| crystal | symmetry | case | functional | ΔE_ads of hydrogen calculated with this attempt's density functional [eV] |
|---|---|---|---|---|
| cubic Y₂NiCu | Fm3̄m, No. 225 | (1 1 0)-oriented surface | r²SCAN | -0.84 |